Q: What does r²SCAN+rVV10 give for SnS2 [P-3m1] (1T polytype, in shear on (0001) along [2-1-10], other stresses relaxed) (remark: the indices depend on the axes' setting, which may be turned 180° about c from the usual one)?
A: The gap between the layers (at 7.8% shear strain) is 3.097 Å, the gap between the layers (at 8.8% shear strain) is 3.112 Å and the gap between the layers (at 10.5% shear strain) is 3.136 Å.